1. benitoite-type BaSnSi3O9, negative charge carriers (e⁻): HSE06 + spin-orbit coupling Seebeck coefficient α for a doping density of 1e+18/cm³ at 600 K -496 μV/K, Seebeck coefficient α for a doping density of 1e+19/cm³ at 600 K -300 μV/K, Seebeck coefficient α for a doping density of 1e+20/cm³ at 600 K -125 μV/K
2. RbYTe2 in P63/mmc, #194, valence-band holes: r2SCAN + spin-orbit coupling Seebeck coefficient α for a doping density of 1e+18/cm³ at 300 K 463 μV/K, Seebeck coefficient α for a doping density of 1e+19/cm³ at 300 K 267 μV/K, Seebeck coefficient α for a doping density of 1e+20/cm³ at 300 K 87 μV/K, Seebeck coefficient α for a doping density of 1e+21/cm³ at 300 K 27 μV/K
3. Hf3B4 in Immm, #71: r2SCAN meta-GGA energy of the highest-frequency phonon mode 91 meV
4. NiRhTeO6 in P42nm, #102: r2SCAN+U one-dimensional r.m.s. amplitude of vibration of nickel atoms at 298 K 0.059 Å, one-dimensional r.m.s. amplitude of vibration of rhodium atoms at 298 K 0.048 Å, one-dimensional r.m.s. amplitude of vibration of tellurium atoms at 298 K 0.049 Å, one-dimensional r.m.s. amplitude of vibration of oxygen atoms at 298 K 0.072 Å